DFT results

PdNiGe (P4/nmm) | DFT (r2SCAN) | density of states N(E) averaged over approximately EF ± 0.2 eV: 0.161 states/eV per atom | ħω_p (directional average): 3.423 eV | ħω_p,ab: 3.473 eV | unscreened plasma frequency along c: 3.320 eV | directionally averaged resistivity–mean free path product: 27.37 10⁻¹⁶ Ω m² | resistivity–mean free path product in the basal plane: 25.91 10⁻¹⁶ Ω m²
VPd7 (I4/mmm) | rVV10 | density of states N(E) averaged over approximately EF ± 0.2 eV: 1.051 states/eV per atom
MoRu (P-6m2) | DFT (r2SCAN) | density of states N(E) averaged over approximately EF ± 0.2 eV: 0.847 states/eV per atom | average vF: 5.287 10⁵ m/s | ħω_p (directional average): 7.313 eV | ħω_p,ab: 7.670 eV | unscreened plasma frequency along c: 6.541 eV | directionally averaged resistivity–mean free path product: 6.094 10⁻¹⁶ Ω m²
zirconium ditelluride (R3̄m) | optB86b-vdW | density of states N(E) averaged over approximately EF ± 0.2 eV: 0.323 states/eV per atom | average vF: 5.045 10⁵ m/s
ZrInAl₂ (P4/mmm) | LAK | density of states N(E) averaged over approximately EF ± 0.2 eV: 0.495 states/eV per atom
Hf₂Zr₂CN₃ (Pmmm) | OFR2 | density of states N(E) averaged over approximately EF ± 0.2 eV: 0.305 states/eV per atom
ZrSnTe₄ (P3m1) | HSE12+SOC | density of states N(E) averaged over approximately EF ± 0.2 eV: 0.117 states/eV per atom
Sc₂TiZnN (P4/mmm) | DFT (PBEsol) | density of states N(E) averaged over approximately EF ± 0.2 eV: 0.489 states/eV per atom | Voigt–Reuss–Hill shear modulus: 98.79 GPa | Young's modulus (Voigt–Reuss–Hill average): 236.9 GPa | C11: 271.3 GPa | C12: 42.49 GPa | C13: 64.86 GPa
Ti₄Mo₃Cu (Pmmm) | DFT (PBEsol) | density of states N(E) averaged over approximately EF ± 0.2 eV: 1.074 states/eV per atom | Voigt–Reuss–Hill shear modulus: 49.30 GPa | Young's modulus (Voigt–Reuss–Hill average): 135.1 GPa | VRH Poisson's ratio: 0.370 | vL (polycrystal): 5.636 km s⁻¹ | transverse sound velocity vt of the polycrystalline aggregate: 2.559 km s⁻¹
Cu₃Sn (Pm3̄m) | DFT (r2SCAN) | density of states N(E) averaged over approximately EF ± 0.2 eV: 0.270 states/eV per atom | average vF: 11.34 10⁵ m/s | ħω_p (directional average): 8.334 eV | directionally averaged resistivity–mean free path product: 8.418 10⁻¹⁶ Ω m²
PbGeAs₂ (I4̄2d), at the lattice parameters of CdGeAs₂ | HISS | density of states N(E) averaged over approximately EF ± 0.2 eV: 0.209 states/eV per atom
HfZr₂Cu (P4/mmm), under biaxial strain of +0.8% in the (001) plane | hybrid DFT (HSE06) | density of states N(E) averaged over approximately EF ± 0.2 eV: 0.622 states/eV per atom | average vF: 3.163 10⁵ m/s | elastic strain energy: 1.450 meV per atom | direction-averaged in-plane stress σip (positive for tension): 1.165 GPa